Calculated properties

MACE-MPA-0 (machine-learned potential) run on MgHg2ZnTe4 (I-4) finished: compression modulus = 37 GPa
optB88-vdW run on TaPt4SSe9 (P3m1) finished: electronic density of states near the Fermi level (within about 0.4 eV) = 0.241 states/eV per atom
HSE06 run on IrCoRhAl4 intermetallic (Amm2, no. 38) finished: theoretical electronic band gap = 0.0 eV
r2SCAN run on tungsten aluminum carbide W5Al2C3 (R-3m, no. 166), under biaxial strain of -1.5% in the (11-20) plane finished: theoretical electronic band gap = 0.0 eV
MACE-MPA-0 (machine-learned potential) run on FePt4Pd3 intermetallic (I4/mmm, no. 139) finished: enthalpy of formation = -0.1 eV per atom
r2SCAN run on potassium bismuth zirconium oxide KBiZr2O6 (R3, no. 146) finished: volume per atom = 14 Å³/atom
BEEF-vdW run on niobium aluminum nitride Nb2AlN (P63/mmc, no. 194), +2.4% biaxial (10-10) strain at constant perpendicular cell length finished: electronic density of states near the Fermi level (within about 0.2 eV) = 0.308 states/eV per atom
r2SCAN run on Ba7Sb3N2 (I4/mmm, no. 139), pressure: 3 GPa finished: electronic density of states near the Fermi level (within about 0.4 eV) = 0.505 states/eV per atom
LDA run on Zr2NiAu (Pmc21) (remark: doubtful: it includes the strain energy of another functional's geometry) finished: enthalpy of formation = -0.5 eV per atom
MS-B86bl run on cobalt ruthenium arsenide CoRuAs (F-43m, no. 216) finished: electronic density of states near the Fermi level (within about 0.2 eV) = 1.246 states/eV per atom, average band velocity magnitude at EF = 3.575 10⁵ m/s, maximum atom-resolved spin moment = 0.001 μ_B
r2SCAN run on CaMgPH (R-3m) finished: compression modulus = 55 GPa
GFN1-xTB (tight binding) run on SnSi5N8 (F-43m) finished: volume per atom = 9 Å³/atom
TASK run on Zr4Si4Te2SeS (Ama2) finished: electronic density of states near the Fermi level (within about 0.4 eV) = 0.152 states/eV per atom
r2SCAN run on strontium niobium boride SrNbB4 (P6/mmm, no. 191) finished: lowest optical-branch frequency at the BZ center (negative for an imaginary mode) = 148.5 1/cm
PBE0 run on orthorhombic NdGaO3 finished: magnetic moment per atom = 0.6 Bohr magnetons per atom
AM05 run on Ba4Zn2Al (R-3m) (remark: doubtful: it includes the strain energy of another functional's geometry) finished: enthalpy of formation = 0.0 eV per atom